Mg3CdTe4 in P-43m, Sc on Cd's site, an ordered alloy, with the pure elements as reservoirs / rev-vdW-DF2 with HSE06 band edges (remark: not checked against measurements) / formation energy with Fermi level in mid gap: -1.12 eV / most stable charge with Fermi level in mid gap: 1 e